Computed values

According to r²SCAN, TaBiBa2O6 (space group Fm-3m) has an electron effective mass of 0.79 electron masses. According to LDA (VWN), Al3PAs2 (space group I-4m2) (remark: doubtful) has an electron effective mass of 0.33 electron masses. According to GGA-PBE, Sn5SSeTe3 (space group I4mm) (on the lattice of Pb5SSeTe3) (remark: doubtful: the gap is so narrow that the bands may be inverted) has an electron effective mass of 0.38 electron masses. According to PBE+D3, a freestanding sheet of PbCdO2 has an electron effective mass of 0.76 electron masses. At the mBJ level, GeSi4 (space group R3m) (-1% biaxial strain in the (10-10) plane) (remark: doubtful: the run may have ended in a false, metastable or unconverged electronic or spin state) shows an electron effective mass of 0.31 electron masses. At the r2SCAN+D3(BJ)-ATM level, LaAgOSe (space group P3m1) shows an electron effective mass of 0.18 electron masses. At the GGA-PBEsol level, SrZrO3 (space group Amm2) shows an electron effective mass of 0.57 electron masses. At the GGA-PBE level, Be2Li2SiS (space group P4mm) (remark: doubtful) shows an electron effective mass of 0.56 electron masses.